Simulation summary

- N on O's site near the interface of amorphous HfO2 on amorphous InGaZn4O7, 1.9 Å into the amorphous InGaZn4O7 from interface 2, at a site bonded to 1 Ga + 1 In + 2 Zn: HISS (remark: one site in one model; a metastable level in HSE06; includes a wider rearrangement of the stack; not converged with the cell's size; the same calculation in HSE06 missed its lab check) thermodynamic charge-state transition energy (+2/+1) measured from the valence band top of amorphous InGaZn₄O₇ 1.96 eV, thermodynamic charge-state transition energy (+1/0) measured from the valence band top of amorphous InGaZn₄O₇ 1.41 eV, thermodynamic charge-state transition energy (0/-1) measured from the valence band top of amorphous InGaZn₄O₇ 2.07 eV
- F_i point defect near the interface of a-Al₂O₃ on a-InGaZn₄O₇, 5.3 Å into the amorphous Al2O3 from interface 1, bonded to 2 Al at charge +1, bonded to 1 Al at charge -1: TASK (remark: one site in one model; one charge is only metastable; the glass itself may hold the carrier; includes a wider rearrangement of the stack; its depth differs with its charge; the same calculation in HSE06 missed its lab check) thermodynamic charge-state transition energy (0/-1) measured from the valence band top of amorphous InGaZn₄O₇ -0.22 eV